Simulation summary

compound  symmetry  system  functional  remark  result
chromium monoboride(001) slab  Cmcm  8.7 Å thin film  PBEsol  -  DOS within ~0.2 eV of E_F 0.749 states/eV per atom; spin polarization ratio near the Fermi energy 13.60 %
TiNbC2  P4/mmm  (110) surface, 6.6 Å film  PBEsol  -  DOS within ~0.2 eV of E_F 0.239 states/eV per atom
TiMoSe₄  Pmma  atomically thin sheet, 1L  PBE+D3(BJ)  -  DOS within ~0.2 eV of E_F 0.548 states/eV per atom
elemental silver  -  film, in (001) orientation,, ~10 Å thick, outermost Ag replaced by Au  PBE  -  DOS within ~0.2 eV of E_F 0.278 states/eV per atom
barium monosilicide(100) slab  Cmcm  7.4 Å thin film  PBEsol  -  DOS within ~0.2 eV of E_F 0.849 states/eV per atom
FeCoNi(100) slab  C2/m  11.9 Å thin film  LDA  doubtful  DOS within ~0.2 eV of E_F 1.507 states/eV per atom; spin polarization ratio near the Fermi energy 3.84 %
hcp Li  P63/mmc  (0001) surface, 10.0 Å film  r²SCAN  -  DOS within ~0.2 eV of E_F 0.476 states/eV per atom
NaTl-type LiZn  Fd-3m  (111) surface, 10.5 Å film  PBE  doubtful  DOS within ~0.2 eV of E_F 0.327 states/eV per atom
PtNi3Al4  P4/mmm  (110) surface, 4.1 Å film  PBEsol  -  DOS within ~0.2 eV of E_F 0.672 states/eV per atom
Li₄Mg  C2/m  -  r²SCAN  -  DOS within ~0.2 eV of E_F 0.464 states/eV per atom
ordered Ta₀.₅Nb₀.₅(100) slab  Cmmm  9.8 Å thin film  WC  -  DOS within ~0.2 eV of E_F 0.900 states/eV per atom
TiMoS₄  Cm  -  PBE+D3(BJ)  -  DOS within ~0.2 eV of E_F 0.572 states/eV per atom
InGa₂Sb₂Bi  P3m1  -  PBE  doubtful  DOS within ~0.2 eV of E_F 0.033 states/eV per atom
orthorhombic Ti₃Sn(001) slab  -  4.7 Å thin film  r2SCAN+rVV10  -  DOS within ~0.2 eV of E_F 1.766 states/eV per atom
PtPdSi₂(010) slab  P2₁/m  7.1 Å thin film  PBE  -  DOS within ~0.2 eV of E_F 0.369 states/eV per atom
PtSeTe  P3m1  -  PBE+D3(BJ)  -  DOS within ~0.2 eV of E_F 0.332 states/eV per atom
Nb2AlC MAX phase  P63/mmc  (10-10) surface, 8.1 Å film  PBE  -  DOS within ~0.2 eV of E_F 0.666 states/eV per atom
rutile tungsten dioxide(100) slab  P4₂/mnm  12.5 Å thin film  WC  -  DOS within ~0.2 eV of E_F 0.289 states/eV per atom
CoPt  -  film, in (001) orientation,, approx. thickness: 9 Å, orientation: {311} (parent cubic basis), substitution: Ir for outermost Pt  LDA  -  DOS within ~0.2 eV of E_F 1.561 states/eV per atom; spin polarization ratio near the Fermi energy -28.69 %; largest single-site spin moment (m_max) 1.674 μB
3R-NbS2  R3m  -  PBE+D3(BJ)  -  DOS within ~0.2 eV of E_F 0.858 states/eV per atom; Fermi velocity averaged over the Fermi surface 2.493 10⁵ m/s
MgAg₂(001) slab  Cmcm  9.5 Å thin film  PBE  -  DOS within ~0.2 eV of E_F 0.306 states/eV per atom
RuCoSi₂(110) slab  P4/mmm  8.2 Å thin film  PBE  -  DOS within ~0.2 eV of E_F 0.409 states/eV per atom
Cd₂NF(112̄0) slab  R3̄m  3.5 Å thin film  LDA  -  DOS within ~0.2 eV of E_F 0.359 states/eV per atom
MnNiAlSi  F4̄3m  -  PBE  -  DOS within ~0.2 eV of E_F 0.548 states/eV per atom; Fermi velocity averaged over the Fermi surface 2.606 10⁵ m/s; spin polarization ratio near the Fermi energy 39.46 %; Hill shear modulus 87.24 GPa; isotropic Young's modulus in the Voigt–Reuss–Hill (VRH) scheme 226.9 GPa; elastic tensor component C11 267.1 GPa
D022 NbGa₃(100) slab  -  7.5 Å thin film  PBE  -  DOS within ~0.2 eV of E_F 0.537 states/eV per atom
Ag₃Pd  Pm3̄m  -  RPBE  doubtful  DOS within ~0.2 eV of E_F 0.263 states/eV per atom
Au3AgIn  P3m1  (11-20) surface, 4.6 Å film  PBE+D3(BJ)  doubtful  DOS within ~0.2 eV of E_F 0.278 states/eV per atom
TaMn  Cmmm  (100) surface, 9.6 Å film  PBE  -  DOS within ~0.2 eV of E_F 0.841 states/eV per atom; spin polarization ratio near the Fermi energy 0.49 %; largest single-site spin moment (m_max) 3.530 μB
RbFeCl₃(101̄0) slab  P6₃/mmc  12.2 Å thin film  LDA  -  DOS within ~0.2 eV of E_F 0.895 states/eV per atom; spin polarization ratio near the Fermi energy -100 %; largest single-site spin moment (m_max) 3.363 μB
nickel monoaluminide  -  film, in (110) orientation,, ~12 Å thick, outermost Al replaced by Cu  AM05  -  DOS within ~0.2 eV of E_F 0.551 states/eV per atom
TiWRh₂(110) slab  P4/mmm  5.9 Å thin film  PBE  -  DOS within ~0.2 eV of E_F 0.999 states/eV per atom
FeRh2Ni  P-6m2  -  revPBE  doubtful  DOS within ~0.2 eV of E_F 1.780 states/eV per atom; Fermi velocity averaged over the Fermi surface 2.548 10⁵ m/s